Simulation summary

Calculations on orthorhombic ReFeB<sub>2</sub> (space group Amm2) (on the lattice of MnFeB2) with optB88-vdW yield a DOS near E<sub>F</sub> (about ±0.2 eV) of 0.699 states/eV per atom, an average band velocity magnitude at E<sub>F</sub> of 3.000 10⁵ m/s, a DOS spin polarization near E<sub>F</sub> of -38.45 % and a maximum atom-resolved spin moment of 1.155 μB.

With DFT (LDA), we obtain for cubic MgYZn<sub>2</sub> (space group Fm-3m) a DOS near E<sub>F</sub> (about ±0.2 eV) of 0.345 states/eV per atom and an average band velocity magnitude at E<sub>F</sub> of 7.714 10⁵ m/s.

With DFT-HSE06, we obtain for NbCo5 (space group P-62m) (remark: doubtful: the cell isn't fully relaxed) a DOS near E<sub>F</sub> (about ±0.2 eV) of 0.488 states/eV per atom, a DOS spin polarization near E<sub>F</sub> of -30.98 % and a maximum atom-resolved spin moment of 1.980 μB.

Calculations on tetragonal ZnCoB (space group P4/nmm) with DFT (LDA) yield a DOS near E<sub>F</sub> (about ±0.2 eV) of 0.228 states/eV per atom.